Computed values

At the r2SCAN meta-GGA level, the (112) surface of La2Pd3Al2 (space group Cmcm) shows a work function φ of 3.4 eV.
According to r2SCAN meta-GGA, the (11-21) surface of KPd3Hg2 (space group P6/mmm) has a work function φ of 3.9 eV.